Task: estimate the HSE result for a Zn-site vacancy in zinc-blende ZnTe (ground-state configuration in each charge state) (remark: the spin is unsure; not checked against measurements).
Answer: relaxation volume in charge state 0 1.1 Å^3, minimum dE_f/dε over defect orientations for biaxial tensile strain in the (001) plane, charge state 0 -34 meV/%, upper bound over defect orientations of the formation energy change per unit tensile biaxial strain in the (001) plane, defect charge 0 58 meV/%, strain derivative of the defect formation energy for uniaxial stress along [110] (tensile strain positive), charge state 0, minimum over defect orientations -16 meV/% and strain sensitivity of the defect formation energy under [110] uniaxial tensile stress, signed maximum over orientations (q = 0) 54 meV/%

Q: What does ωB97M-V//r²SCAN+rVV10 give for W(CO)6 on F-functionalized α-cristobalite SiO2(101) (4.9 F per nm²) (intact molecule, surface coverage 0.61 nm^-2) (remark: not checked against measurements)?
A: The adsorption energy E_ads (negative = exothermic) is -0.54 eV.

Q: What does r²SCAN on r²SCAN+rVV10 geometries give for a freestanding ZrO2 membrane with (211) faces and 5 cation layers, derived from the antipolar orthorhombic Pbca polymorph (indices based on a 10.1 × 5.3 × 5.1 Å unit cell, +1.5% in-plane biaxial strain, no adsorbates) (remark: not checked against measurements; it may have no barrier to the lower form; only metastable)?
A: The surface energy (mean of both faces, relative to the equally strained crystal) is 1.31 J/m², the energy relative to the unstrained bulk monoclinic (P21/c) phase is 435.0 meV per cation and the magnitude of the vacuum-level offset between the two faces is 0.00 eV.

Task: estimate the r²SCAN with semicore states result for an O atom (bonded to 2 Ga and 1 Zn at 1.81 to 2.04 Å) in amorphous indium gallium zinc oxide with an atomic ratio of In:Ga:Zn = 1:4:1 (defect-free, melt-quenched sample 6) (remark: such values missed their lab check; a learned potential made the glass).
Answer: ¹⁷O QCC (C_Q) 4.89 MHz

Q: What does r²SCAN give for a self-supporting film (orientation (11-20), thickness 0.43 nm) of Al3Ir [P63/mmc] (number of atomic layers N = 2) (remark: not checked against measurements)?
A: The E − E_bulk per atom at 0 K is 0.685 eV atom⁻¹ and the excess energy per unit nominal surface area at 0 K is 1.53 J/m².

Task: estimate the HSE06 on r²SCAN geometries result for an O atom (bonded to 1 In and 3 Zn; 3.47 Å from the defect) at interstitial H (charge -1; as a hydroxyl; nearest metals Zn at 2.5 Å, In at 2.5 Å, Zn at 2.5 Å, In at 2.9 Å and Zn at 3.1 Å) in amorphous In-Zn oxide (In:Zn = 2:1) (remark: such values missed their lab check; a learned potential made the glass; it may ionize in a larger cell; metals trap two of the electrons, and in HSE06 such forms are almost never as stable as charge +1).
Answer: ¹⁷O QCC (C_Q) -1.89 MHz

Task: estimate the r²SCAN+rVV10 result for the reaction N2H4 → NHNH2* + H* (dissociative adsorption) on bare Ni(111) facet (0.83 nm² supercell).
Answer: ZPE shift of the forward reaction barrier, from the adsorbed state -0.19 eV, zero-point vibrational energy (ZPVE) correction to the TS energy, relative to the separated reactants -0.11 eV, ΔE_ZPE of adsorption, prior to reaction 0.08 eV and ZPE contribution to the overall reaction energy, from the separated reactants to the product -0.06 eV

Q: What does PBEsol on r²SCAN geometries give for one impact of a neutral 50 eV Ar atom on Si(100)-2×1 fully covered by Cl-Si-Si-Cl dimers (incident at 30° from the normal, on a line that passes 1.64 Å from Cl 1.9 Å above the top and 1.67 Å from Si at the top, slab at 0 K, at the moment of the greatest force on the projectile) (remark: not checked against measurements; one trajectory, not a mean)?
A: The system potential energy measured from that of the unperturbed target and the free projectile is 21.52 eV.